Q: What does HSE06-D3(BJ)//r²SCAN+rVV10 give for (tert-butyl)phosphine adsorbed on amorphous Si2N2O with 1.7 NH2, 3.4 OH and 3.4 NH per nm² (1.18 nm² cell) (remark: not checked against measurements; one patch of a glass that a learned potential made; the slab has a lower form)?
A: The molecular adsorption energy (negative if bound) is -0.63 eV.

Q: What does ωB97M-V/C-PCM//B3LYP-D4 with no outer waters give for the aqueous equilibrium [Fe(H2O)6]³⁺ + C10H12N2O8⁴⁻ ⇌ [Fe(C10H12N2O8)(H2O)]⁻ + 5 H2O (ligand, in any protonation state: ethylenediaminetetraacetate) (remark: the same calculation in ωB97M-V/SMD missed its lab check; a ligand is largely a radical, so the oxidation state is only formal)?
A: The log10 of the binding constant at 25 °C is 95.6.

Task: estimate the r²SCAN+rVV10 result for a C atom (in C8H24N4Ta; bonded to 3 H and N; one of 8 alike) of reacted Ta(NMe2)5 (split into C8H24N4Ta (on Mo and O) and C2H6N (on Mo)) on Mo(110) slab with a p(2×1) array of O adatoms in threefold-coordinated hollows (½ monolayer) (coverage 0.89 per nm²) (remark: other products may be lower).
Answer: bond length C-H 1.09 Å, bond length C-N 1.48 Å and height above the adsorbate-free surface's top heavy atom 1.6 Å

Q: What does HSE06-D3//r²SCAN+rVV10 give for GaEt3 adsorbed on Si(100)-(2×1), with one F on each dimer atom (coverage 0.85 per nm², intact) (remark: not checked against measurements; at best metastable, as a reacted form is lower in r2SCAN+rVV10)?
A: The adsorption energy (negative if bound) is -0.57 eV.

Q: What does RPBE ΔSCF on r²SCAN+rVV10 geometries give for an O atom (bonded to H and C) of intact adsorbed HCOOH on bare CoSi2(111), ending in a Si-Co-Si trilayer (coverage 0.91 per nm²) (remark: its lab check passed, but had no case like this; at best metastable, as a reacted form is lower)?
A: The core-level O 1s binding energy (from the Fermi level, calibrated to one measured line) is 533.29 eV.

Q: What does harmonic transition-state theory on r²SCAN+rVV10//rev-vdW-DF2 give for the reaction NbBr* + H* → Nb* + HBr* on Si-terminated NbSi2(10-12) (remark: the same calculation in rev-vdW-DF2 missed its lab check on barriers; only an estimate, as no saddle converged)?
A: The log10 of the forward rate constant in s⁻¹ (200 °C, per site at unit coverages) is -14.9, the log10 of the forward rate constant in s⁻¹ (300 °C, per site at unit coverages) is -9.9 and the log10 of the forward rate constant in s⁻¹ (400 °C, per site at unit coverages) is -6.4.

Q: What does rev-vdW-DF2 give for Ni(CH2CHCH2)Cp adsorbed on Al/Ni-terminated NiAl(110) precovered with 2.1 CH2CHCH2 per nm² (0.94 nm² cell)?
A: The longest Ni-C bond length within the adsorbate is 2.17 Å and the longest C-C bond length within the adsorbate is 1.45 Å.

Q: What does DFT-HSE06 give for interstitial H in amorphous In-Ga oxide (In:Ga = 1:1) (mean over samples) (remark: a learned potential made the glass; not checked against measurements; the RPA puts such levels lower in energy; some of its traps are shallow in r2SCAN, and may ionise in a larger cell)?
A: The transition level below conduction band (+1/-1, between each charge's most stable site) is -0.70 eV.